When rock-salt ScSe [Fm-3m] is calculated with r2SCAN meta-GGA, the occupation n_3d per Sc atom is 2.0, the DOS-weighted average of E − EF over occupied Sc 3d states is -3.28 eV, the occupation n_4p per Se atom is 4.8 and the DOS-weighted average of E − EF over occupied Se 4p states is -5.35 eV.

When AgSn2Bi [R-3m, no. 166] is calculated with r2SCAN+rVV10, the plasma frequency is 9.21 eV, the Fermi velocity vF (rms) is 13.7 ×10⁵ m/s, the ρλ is 8.23 ×10⁻¹⁶ Ω m², the minimum plasma frequency is 8.26 eV, the max. plasma freq. is 9.64 eV and the best-axis ρλ is 7.63 ×10⁻¹⁶ Ω m².